Calculated properties

When wurtzite GaN with Sr on 12.5% of the cation sites and Hf on 12.5% of the cation sites (stress-free, one quasi-random Ga36Sr6Hf6N48 cell) is calculated with PBEsol (remark: not checked against measurements), the ε_11^S (static, ⊥ c) is 12.19 and the c-axis static dielectric constant, strain-clamped is 13.72.
When wurtzite AlN with 8.33% Ga on the cation sublattice (stress-free, Al44Ga4N48 SQS supercell, one configuration) is calculated with r2SCAN, the ε_11^S (static, ⊥ c) is 7.91 and the c-axis static dielectric constant, strain-clamped is 9.26.